Simulation summary

formula & space group & system & experiment & method & remark & formation energy [eV per atom] \\
\hline
cubic PdHg & P2$_{1}$3 & - & PdHg (P4/mmm): formation enthalpy -11.3 kcal/mol & WC & doubtful: it includes the strain energy of another functional's geometry & -0.33 \\
orthorhombic Ca$_{2}$Zn$_{3}$ & Immm & - & - & BEEF-vdW & doubtful: it includes the strain energy of another functional's geometry & -0.26 \\
InAlPo2 & I4/mcm & - & - & hybrid DFT (HSE06) & - & -0.31 \\
tetragonal KAg$_{2}$VO$_{4}$ & I-42m & - & - & DFT (PBEsol) & - & -1.47 \\
SrIrO3 & P63mc & - & - & DFT (PBEsol) & - & -1.64 \\
cubic CaTcF$_{6}$ & Fm-3m & - & - & SevenNet-l3i5 (machine-learned potential) & - & -2.88 \\
tetragonal CdSiSb$_{2}$ & I-42d & - & - & SevenNet-l3i5 (machine-learned potential) & - & 0.06 \\
monoclinic Co$_{6}$Cu & C2/m & - & - & MACE-MPA-0 (machine-learned potential) & - & 0.06 \\
monoclinic TaMoSe$_{3}$Te & Cm & nanosheet, 1 monolayer & - & MS-B86bl & doubtful: it includes the strain energy of another functional's geometry & -0.62 \\
Zr2TiO6 & P42/mnm & - & - & OFR2 & doubtful: it includes the strain energy of another functional's geometry & -3.38 \\
monoclinic AlB$_{5}$N$_{6}$ & C2 & - & - & MACE-MPA-0 (machine-learned potential) & - & -1.12 \\
monoclinic Sn$_{5}$PbSe$_{8}$ & C2/m & - & - & MACE-MPA-0 (machine-learned potential) & doubtful: it includes the strain energy of another functional's geometry & -0.39 \\
HfTiMnRh & P4mm & - & - & vdW-DF2 & doubtful: it includes the strain energy of another functional's geometry & -0.57 \\
In4Al4N2As5P & Cm & - & - & PET-MAD-S 1.6 (machine-learned potential) & - & -0.39 \\
cubic TiRuRhIn & F-43m & - & - & DFT (r2SCAN) & - & -0.67 \\
orthorhombic Ca$_{2}$IrRhZn$_{4}$ & Amm2 & - & - & optB88-vdW & doubtful: it includes the strain energy of another functional's geometry & -0.45 \\
rhombohedral Ge$_{13}$Si & R3 & - & - & DFT (r2SCAN) & - & 0.00 \\
tetragonal Mg$_{3}$La$_{4}$Y & P4/mmm & - & - & hybrid DFT (HSE06) & doubtful: it includes the strain energy of another functional's geometry & -0.11 \\
triclinic Zn$_{2}$CuAl$_{2}$Te$_{6}$ & P1 & - & - & GAM & doubtful: it includes the strain energy of another functional's geometry & -0.03 \\
monoclinic Cd$_{2}$OS & Cm & - & - & hybrid DFT (HSE06) & - & -0.86 \\
tetragonal Sc$_{3}$RuPt$_{2}$ & P4/mmm & - & - & hybrid DFT (HSE06) & doubtful: it includes the strain energy of another functional's geometry & -1.24 \\
tetragonal SrRhNiGa$_{2}$ & I-4m2 & - & - & hybrid DFT (HSE06) & doubtful: it includes the strain energy of another functional's geometry & -0.60 \\
triclinic Fe$_{4}$Sb$_{4}$SeS$_{3}$ & P1 & - & - & DFT (PBEsol) & - & -0.47 \\
tetragonal Y$_{5}$PtTe$_{4}$ & I4/mmm & - & - & DFT (PBEsol) & - & -1.32 \\
HfPd2Ag & P4/mmm & - & - & DFT (PBEsol) & - & -0.57 \\
rhombohedral In$_{2}$O$_{3}$ & - & - & formation enthalpy -925.92 kJ/mol (α, 298 K) & TPSS & doubtful: it includes the strain energy of another functional's geometry & -1.62 \\
hexagonal Al$_{2}$O$_{3}$ & P6$_{3}$/mmc & - & Al2O3 (phase not stated): formation enthalpy -1669.8 kJ/mol, or -3.4613 eV/atom (298 K) & hybrid DFT (HSE06) & - & -3.05 \\
tetragonal Mg$_{4}$In$_{4}$Sn & I4/mmm & - & - & MACE-MPA-0 (machine-learned potential) & - & -0.07 \\
orthorhombic Ti$_{3}$VC$_{3}$ & Cmcm & - & - & MS0 & doubtful: it includes the strain energy of another functional's geometry & -0.73 \\
UOS & P4/nmm & - & - & OFR2 & doubtful: it includes the strain energy of another functional's geometry & -2.57 \\
monoclinic Tl$_{2}$CO$_{3}$ & C2/m & - & formation enthalpy -700 kJ/mol, or -1.209 eV/atom (298 K) & hybrid DFT (HSE06) & - & -1.16 \\
monoclinic Y$_{3}$In$_{3}$SeS$_{5}$ & Cm & - & - & PET-OMat-S (machine-learned potential) & - & -1.40 \\